First-principles data

Task: estimate the GGA-PBEsol result for randomly distributed substitutional P on Al sites in NiAl in Pm3̄m, No. 221 (defect-to-lattice-site ratio 2.8:100, corresponding to 6% of the aluminum positions).
Answer: typical P–P nearest-neighbor distance 4.41 angstrom, typical nearest-neighbor distance from P to Al 2.87 angstrom, typical nearest-neighbor distance from P to Ni 2.33 angstrom, typical Al–Al nearest-neighbor distance 2.82 angstrom, typical nearest-neighbor distance from Al to Ni 2.46 angstrom and typical Ni–Ni nearest-neighbor distance 2.82 angstrom